| Compound | Space group | Functional | Remark | net spin moment [μB/atom] |
|---|---|---|---|---|
| Nb2N3 | Pnma | r2SCAN | - | 0.00 |
| V<sub>4</sub>CdO<sub>9</sub> | P4/n, No. 85 | r2SCAN+U | - | 0.00 |
| CrPdLiO<sub>4</sub> | P4<sub>1</sub>22, No. 91 | r2SCAN+U | - | 0.00 |
| PdNa<sub>2</sub>H<sub>4</sub> | P4/mmm, No. 123 | r2SCAN | - | 0.00 |
| Ba11InSb2As7 | Iba2 | r2SCAN+rVV10 | - | 0.00 |
| ZrInF<sub>5</sub> | Cmce, No. 64 | r2SCAN | - | 0.00 |
| ZnCuLuAs<sub>2</sub> | P3m1, No. 156 | r2SCAN | - | 0.00 |
| BaZnOS (barium zinc oxysulfide) | Cmcm, No. 63 | r2SCANh | - | 0.00 |
| Ba2GeO4 | P21/c | r2SCAN | - | 0.00 |
| Ti<sub>2</sub>Mg<sub>2</sub>KrF<sub>14</sub> | P-1, No. 2 | r2SCAN | - | 0.00 |
| AlRh<sub>4</sub>Mg<sub>3</sub> | Im-3m, No. 229 | r2SCAN | - | 0.00 |
| SrLa3Mn4Sn4 | Pm | r2SCAN | - | 0.00 |
| Ti<sub>3</sub>C<sub>2</sub>H | P-3m1, No. 164 | r2SCAN | the magnetic order is undecided | 0.00 |
| InCdCsSb<sub>2</sub> | P3m1, No. 156 | r2SCAN+rVV10 | - | 0.00 |
| Ga2Al3SI9 | P1 | r2SCAN | - | 0.00 |
| Pd4Au4Sb | I4/mmm | PBEsol | - | 0.00 |
| cinnabar-type HgSe | P3121 | HSEsol | - | 0.00 |
| TcMnN | P6<sub>3</sub>mc, No. 186 | r2SCAN | - | 0.00 |
| Mg2Rh2B | Immm | r2SCAN | - | 0.00 |
| PtNiO<sub>3</sub> | R3c, No. 161 | HSE06 | - | 0.00 |
| Ga<sub>2</sub>Hg<sub>3</sub>S<sub>2</sub>Cl<sub>4</sub> | C2/m, No. 12 | HSEsol | - | 0.00 |
| Li2Ti3Pd2AuIn3 | I-4m2 | HSEsol | - | 0.00 |
| Lu2IBr5 | R3m | r2SCAN | - | 0.00 |
| Cs2NaNiPd2RhTe6 | C2/m | r2SCAN+rVV10 | - | 0.00 |